First-principles data

r2SCAN gives wurtzite AlN in which Ca replaces 2.08% of the cations and O replaces 2.08% of the anions (fully relaxed, single Al$_{47}$CaN$_{47}$O SQS) (remark: the same calculation in r2SCAN+rVV10 missed its lab check) an electromechanical coupling kt² of 7.0 %.

PBEsol predicts that wurtzite GaN with Si on 6.25% of the cation sites and compensating vacancies on 2.08% of the cation sites (stress-free, one quasi-random Ga44Si3N48 cell) (remark: not checked against measurements) has an electromechanical coupling kt² of 1.6 %.

LDA gives wurtzite Zn$_{0.67}$Mg$_{0.33}$O doped with Na on 4.17% of cation sites and charge-compensated by vacancies on 2.08% of the O sites (fully relaxed, single Zn$_{30}$Mg$_{16}$Na$_{2}$O$_{47}$ SQS) (remark: not checked against measurements) an electromechanical coupling kt² of 14.9 %.

r²SCAN+rVV10 gives AlN (wurtzite), Ca content 16.7% and Hf content 16.7% of cation sites ((0001) film, biaxial strain ε = -2%, one quasi-random cation arrangement in an Al$_{32}$Ca$_{8}$Hf$_{8}$N$_{48}$ cell) (remark: this method missed its lab check) an electromechanical coupling kt² of 5.9 %.

HSE06 predicts that wurtzite GaN with Sc on 41.7% of the cation sites, with the dopants confined to every second basal plane (stress-free, Ga28Sc20N48 cell) (remark: not checked against measurements) has an electromechanical coupling kt² of 7.0 %.

PBEsol predicts that wurtzite-structure AlN alloyed with Sc at 41.7% cation-site occupancy, Sc atoms filling entire columns along c (no external stress, supercell composition Al$_{28}$Sc$_{20}$N$_{48}$) (remark: the same calculation in r2SCAN+rVV10 missed its lab check) has an electromechanical coupling kt² of 32.4 %.

HSE06 gives GaN (wurtzite), Mg content 25% and Ta content 12.5% of cation sites (fully relaxed, single Ga$_{30}$Mg$_{12}$Ta$_{6}$N$_{48}$ SQS) (remark: not checked against measurements) an electromechanical coupling kt² of 4.8 %.

HSE06 predicts that wurtzite ZnO with 16.7% Sr on the cation sublattice (fully relaxed, single Zn$_{40}$Sr$_{8}$O$_{48}$ SQS) (remark: not checked against measurements) has an electromechanical coupling kt² of 9.4 %.

HSE06 predicts that wurtzite ZnO with Mg on 16.7% of the cation sites (stress-free, one quasi-random Zn40Mg8O48 cell) (remark: not checked against measurements) has an electromechanical coupling kt² of 8.8 %.

PBEsol gives wurtzite Al0.67Sc0.33N with Zn on 4.17% of the cation sites and Ti on 4.17% of the cation sites (stress-free, one quasi-random Al28Sc16Ti2Zn2N48 cell) (remark: the same calculation in r2SCAN+rVV10 missed its lab check) an electromechanical coupling kt² of 27.1 %.

r2SCAN gives wurtzite AlN with La on 4.17% of the cation sites (stress-free, one quasi-random Al46La2N48 cell) (remark: the same calculation in r2SCAN+rVV10 missed its lab check) an electromechanical coupling kt² of 6.4 %.

PBEsol predicts that wurtzite AlN with 16.7% In on the cation sublattice ((0001) film, biaxial strain ε = 0%, one quasi-random cation arrangement in an Al$_{40}$In$_{8}$N$_{48}$ cell) (remark: the same calculation in r2SCAN+rVV10 missed its lab check) has an electromechanical coupling kt² of 5.9 %.